Simulation summary

Compound  Symmetry  Case  Functional  Remark  Result
gaseous AsF2⁺  -  singlet, cation of: arsenic difluoride  ωB97X-D3(BJ)  -  As-F distance (center to ligand) 1.657 Å; F-As-F angle 98 degrees
disilazane adsorbed on α-cristobalite SiO2(101) with 4.9 single silanols per nm²  -  not dissociated, surface concentration 0.61E14 cm-2  r²SCAN+rVV10  -  deformation energy of the surface 0.20 eV; deformation energy of the adsorbate 0.06 eV; interaction energy of the deformed adsorbate and surface -0.90 eV; nonlocal dispersion term of the adsorption energy -0.22 eV
α-Al2O3  R-3c  N on O's site next to a vacancy of Al, charge -3, spin 1/2, about C1 symmetry, nucleus: Al with 1 N at 1.82 Å and 5 O at 1.89 to 2.01 Å, 1.82 Å from the atom with the most spin  HSE06 hybrid DFT  the isotropic part lacks core polarization  principal ²⁷Al hyperfine value (smallest in size) -38.2 MHz; principal ²⁷Al hyperfine value (middle in size) -40.0 MHz; principal ²⁷Al hyperfine value (largest in size) -41.9 MHz
Ta  Im-3m, cubic  slip by 1/2[1-11] on (110), normal strain of +3% across the plane (positive = tensile), σ_⊥ held at the resulting value and its work included  r2SCAN meta-GGA  -  slip vector length 2.862 Å
bare TiSi2 (001) substrate (C54 phase)  -  surface Ti atom (bonded to 8 Si, and to F of the adsorbate; level with the adsorbate-free surface's top heavy atom; one of 3 alike) beside intact adsorbed hexafluorobutadiene, coverage 0.64 × 10¹⁴ cm⁻²  r²SCAN+rVV10  the thin slab distorts; the surface is metastable, as it has a lower form; at best metastable, as a reacted form is lower  shortest bond length Ti-Si 2.56 Å; longest bond length Ti-Si 3.00 Å; bond length Ti-F (to the adsorbate) 2.15 Å
gas-phase reaction TaCl4(O2CH) → TaHCl4 + CO2  -  -  transition-state theory on ωB97M(2)//PBE0-D3(BJ)  not checked against measurements  log10 of the high-pressure rate constant in s⁻¹ (200 °C) -2.8; log10 of the high-pressure rate constant in s⁻¹ (300 °C) 0.1; log10 of the high-pressure rate constant in s⁻¹ (400 °C) 2.1
W  Im-3m  H migration by the interstitial mechanism  r2SCAN meta-GGA  this method missed its lab check on activation energies  migration barrier for diffusion in three dimensions (without zero-point energy) 0.22 eV; migration barrier for diffusion in three dimensions (with zero-point energy) 0.18 eV
ZrB2 (zirconium boride)  P6/mmm, hexagonal  AlB2-type phase, under pure shear stress on (11-22) along [-1-123]  r2SCAN meta-GGA  -  true shear stress (at 1.4% shear strain) 2.63 GPa; true shear stress (at 3.5% shear strain) 6.60 GPa; true shear stress (at 7% shear strain) 13.2 GPa; true shear stress (at 10.5% shear strain) 19.5 GPa; true shear stress (at 14% shear strain) 25.4 GPa; true shear stress (at 17.5% shear strain) 30.7 GPa
gas-phase formation of SiHCl2NHNH2 and HCl from SiHCl3 and N2H4 by protonolysis  -  -  ωB97X-D3(BJ)  -  Si-N distance (new bond in the first product) 1.70 Å; Si-N Mayer bond order (new bond in the first product) 1.25; Hirshfeld charge on the Si in the first product 0.38 e; H-Cl distance (new bond in the second product) 1.28 Å; H-Cl Mayer bond order (new bond in the second product) 0.99
Ba-In compound BaIn2  Imma, orthorhombic  r2SCAN-optimized geometry with lattice parameters a < b < c  DFT (PBEsol)  -  ballistic conductance per area (across the (001) plane) 0.124 ×10¹⁵ S/m²; ballistic conductance per area (across the (100) plane) 0.176 ×10¹⁵ S/m²; ballistic conductance per area (across the (010) plane) 0.119 ×10¹⁵ S/m²; ballistic conductance per area (across the (110) plane) 0.167 ×10¹⁵ S/m²; ballistic conductance per area (across the (101) plane) 0.170 ×10¹⁵ S/m²; ballistic conductance per area (across the (011) plane) 0.127 ×10¹⁵ S/m²
amorphous ternary oxide containing indium and gallium in a mole ratio of 1 to 5  -  O atom (bonded to 3 Ga; 3.99 Å from the defect) at an O vacancy (charge 0; the missing O was bonded to 3 Ga; nearest metals Ga at 1.5 Å, Ga at 1.6 Å, Ga at 2.2 Å, Ga at 3.5 Å and Ga at 3.9 Å)  LAK on r²SCAN geometries  such values missed their lab check; a learned potential made the glass  quadrupole coupling C_Q of ¹⁷O 4.67 MHz
pseudomorphic Zn overlayer on Mo(110)  -  3 ML coverage  r²SCAN+rVV10  -  work function 4.58 eV; shortest distance from the first layer to substrate Mo 2.69 Å; Bader charge per atom of the first layer -0.07 e; magnitude of the top layer's Hirshfeld spin moment per atom 0.00 μB
bulk GaN (P63mc) in which zinc occupies 2.78% of the gallium positions (impurity density 1.2×10²¹ cm⁻³)  -  periodic charge-neutral doping, pristine r2SCAN lattice constants, SOC not included  LAK on r²SCAN geometries  the same calculation in HSE06 missed its lab check; the mass is rough, as the band is strongly mixed  optical effective mass of the holes 1.55 m_e; unscreened plasma energy 1.04 eV
amorphous multicomponent oxide with In, Ga and Zn cations in a mole ratio of 1:1:4  -  Zn atom (bonded to 5 O; 3.32 Å from the defect) at interstitial H (charge +1; as a hydroxyl; nearest metals Zn at 2.3 Å, Ga at 2.4 Å, Ga at 2.7 Å, Zn at 2.8 Å and Zn at 3.2 Å)  HSE06 on r²SCAN geometries  such values missed their lab check; a learned potential made the glass; includes a lasting rearrangement of the glass  quadrupole coupling C_Q of ⁶⁷Zn -13.5 MHz
gas-phase reaction TiF2 → TiF + F  -  -  a collision-limit estimate on PBE0-D3(BJ)  not checked against measurements  log10 of an upper bound on the high-pressure rate constant in s⁻¹ (200 °C) -50.5; log10 of an upper bound on the high-pressure rate constant in s⁻¹ (300 °C) -38.9; log10 of an upper bound on the high-pressure rate constant in s⁻¹ (400 °C) -30.7
isolated neutral Pt–Bi diatomic system  -  pair energy minus the sum of the isolated-atom energies, lowest state found  scalar-relativistic Hartree-Fock  not checked against measurements; lacks spin-orbit coupling, which matters here  interaction energy (1.2 Å apart) 170.8 eV; interaction energy (1.3 Å apart) 112.1 eV; interaction energy (1.4 Å apart) 73.05 eV; interaction energy (1.5 Å apart) 47.50 eV; interaction energy (1.6 Å apart) 30.72 eV; interaction energy (1.8 Å apart) 12.10 eV
Al(CH3)3 adsorbate on Cu(111)  -  -  rev-vdW-DF2  this method missed its lab check  adsorption energy (negative if bound) -0.78 eV; formation energy (against Al(s), CH4(g) and H2(g)) 1.23 eV
single Pb adatom on suspended graphene containing a triple vacancy  -  -  HSE06+rVV10 on r²SCAN+rVV10 geometries  not checked against measurements; leaving the opening costs more  barrier to pass through the sheet from where it lands 1.47 eV
the gas-phase dissociative electron attachment e⁻ + CoFCl2 → CoCl2 + F⁻  -  -  ωB97M-V//ωB97X-D3(BJ)  not checked against measurements  thermochemical threshold energy at 0 K -0.70 eV
amorphous multicomponent oxide with In, Ga and Zn cations in a mole ratio of 5:1:6  -  hydroxyl's O at interstitial H (charge +1)  LAK with a full core hole on r²SCAN geometries  such values missed their lab check; a learned potential made the glass; some sites include a lasting rearrangement of the glass  onset of the O K-edge absorption (where the cross-section reaches 0.25 Mb, with 1 eV broadening, calibrated to ZnO's measured peak, mean over 16 sites) 533.17 eV; onset of the O K-edge absorption (where the cross-section reaches 0.25 Mb, with 1 eV broadening, calibrated to ZnO's measured peak, lowest of 16 sites) 532.49 eV; onset of the O K-edge absorption (where the cross-section reaches 0.25 Mb, with 1 eV broadening, calibrated to ZnO's measured peak, highest of 16 sites) 533.66 eV; scatter (1σ) of the onset of the O K-edge absorption (over 16 sites) 0.37 eV; onset of the O K-edge absorption (where the cross-section reaches 0.25 Mb, with 1 eV broadening, calibrated to ZnO's measured peak, mean over the 8 sites where it's bonded to 2 In and 1 Zn) 533.08 eV; onset of the O K-edge absorption (where the cross-section reaches 0.25 Mb, with 1 eV broadening, calibrated to ZnO's measured peak, mean over the 5 sites where it's bonded to 1 In and 2 Zn) 533.26 eV
fluorinated (-111)-oriented slab of monoclinic HfO2 with 18.3 × 10¹⁴ fluorine atoms per cm²  -  etch step *HfF5 + *O + HF(g) + H2O(g) → *HfF5-F + *O-H + H2O(g) (HF splitting its H-F bond over HfF5 and O, with H2O as the proton's relay), A = 1.31 nm² per surface cell  r²SCAN+rVV10  not checked against measurements; the surface is metastable, as it has a lower form  co-adsorption energy of both molecules before reaction (negative if bound) -1.86 eV
gas-phase reaction [SnBr4]2 → 2 SnBr4  -  -  PBE0-D3(BJ)  the dimer is a loose pair  dissociation enthalpy at 298 K 17.1 kJ/mol; reaction entropy at 298 K and 1 bar 143 J/(mol K)
bare Co(0001) surface  -  bis(ethylcyclopentadienyl)ruthenium adsorbed on a full inhibitor layer of butanethiol (bound by BuSH → C4H9S* + ½ H2; 6.1 per nm²), less one molecule per cell,, slab cell with a surface area of 1.47 nm²  r²SCAN+rVV10  -  shortest distance from the molecule's C to an inhibitor's H 2.60 Å; height of the precursor's Ru above the undisturbed layer's top heavy atom 2.6 Å; net Bader charge of the adsorbed molecule 0.01 e
monoclinic HfO2(001) between Ti3AlC(001) electrodes  -  Ti atom (bonded to 1 C at 2.10 Å, 1 O at 2.54 Å, 3 Al at 2.82 to 2.91 Å and 1 Hf at 3.27 Å; in the electrode's outer plane) in a stack  LAK ΔSCF on r²SCAN geometries  atoms' shifts narrowly missed their lab check; one small model of the interface; the stack's own moments are left out  core-level Ti 2p3/2 binding energy (from the Fermi level, calibrated to one measured line) 454.36 eV; core-level Ti 2p binding-energy shift (relative to the mean line inside the electrode) 0.24 eV
a-InGaZnO4 (low density, 5.53 g/cc)  -  O atom (bonded to 1 Ga and 3 Zn; 3.10 Å from the defect) at interstitial H (charge -1; as a hydroxyl; nearest metals Zn at 2.3 Å, Zn at 2.4 Å, Ga at 3.0 Å, In at 3.0 Å and Zn at 3.0 Å)  r2SCAN meta-GGA  such values missed their lab check; a learned potential made the glass; metals trap two of the electrons, and in HSE06 such forms are almost never as stable as charge +1; includes a lasting rearrangement of the glass  quadrupole coupling C_Q of ¹⁷O 3.06 MHz; field-gradient asymmetry η 0.39
amorphous In-Zn oxide (In:Zn = 1:1)  -  O atom (neighbours Zn at 1.90 Å (which has 4 O), Zn at 1.96 Å (4 O), In at 2.18 Å (5 O), In at 2.44 Å (6 O); 1.56 Å from the defect) at an O vacancy (charge +2; the missing O was bonded to 3 In and 2 Zn; nearest metals In at 2.0 Å, In at 2.4 Å, Zn at 2.5 Å, Zn at 2.7 Å and In at 2.7 Å)  r²SCAN with half a core hole  such values missed their lab check; a learned potential made the glass  shift of the onset of the O K-edge absorption (relative to the same atom without the defect) -0.42 eV; shift of the centroid of the O K-edge absorption (relative to the same atom without the defect) -0.23 eV
interstitial H in amorphous In-Zn oxide (In:Zn = 1:3)  -  153-atom sample no. 2  DD-PBE0  a learned potential made the glass; not checked against measurements  transition level below conduction band (+1/-1, between each charge's most stable site, counting only the hydride at -1) -0.93 eV; transition level below conduction band (+1/-1, between each charge's most stable site) -0.66 eV
hydrolysis of the Si–O bond of Si(CH3)3-OCH2CH3 in aqueous solution  -  3 additional explicit water molecules, pure water, direct pathway without an adduct  PBE0-D3(BJ)/SMD//B3LYP-D4  this method missed its lab check  Gibbs energy barrier at 25 °C (largest rise from the reactants or any minimum reached first) 143.3 kJ/mol; log10 of the Eyring rate per bond in s⁻¹ (25 °C, in pure water) -12.3
gas-phase reaction Cu(EtCp)2 → Cu(EtCp) + EtCp  -  -  a collision-limit estimate on PBE0-D3(BJ)  not checked against measurements; the functionals disagree widely  log10 of an upper bound on the high-pressure rate constant in s⁻¹ (200 °C) -3.6; log10 of an upper bound on the high-pressure rate constant in s⁻¹ (300 °C) 0.6; log10 of an upper bound on the high-pressure rate constant in s⁻¹ (400 °C) 3.5
H-terminated Si0.5Ge0.5(100)-(2×1) (one H per dimer atom)  -  reaction Ge-H* + SiH4 → Ge-SiH3* + H2, cell footprint 1.22 nm², gas pressure set to 10 Pa  transition-state theory on r²SCAN+rVV10  this method missed its lab check on sticking probabilities; one random arrangement of the alloy  log10 of the net rate per site in s⁻¹, ignoring competing reactions (150 °C) -20.2; log10 of the net rate per site in s⁻¹, ignoring competing reactions (250 °C) -15.9; log10 of the net rate per site in s⁻¹, ignoring competing reactions (350 °C) -12.9; log10 of the net rate per site in s⁻¹, ignoring competing reactions (450 °C) -10.7
AlCl3 adsorbed on bare anatase TiO2(001)  -  coverage 0.78 per nm², intact  r²SCAN+rVV10  partly dissociated, with a bond stretched by over 18%; the real surface's reconstruction is left out; a bond of the surface opens  deformation energy of the surface 2.82 eV; deformation energy of the adsorbate 3.86 eV; interaction energy of the deformed adsorbate and surface -11.17 eV; nonlocal dispersion term of the adsorption energy -0.32 eV; zero-point energy change on adsorption 0.04 eV; highest harmonic wavenumber of the adsorbate 563 cm-1
2H-AlN  -  N monovacancy (VN), charge 0, spin 1/2, about Cs symmetry, nucleus: N with 4 Al at 1.88 to 1.90 Å, 4.82 Å from the atom with the most spin, mean of 2 alike  r²SCAN on HSE06 geometries  in a test radical the isotropic part was over 25% off the all-electron value  isotropic ¹⁴N hyperfine coupling a 16.5 MHz; axial ¹⁴N hyperfine coupling b (A∥ = a + 2b) 1.65 MHz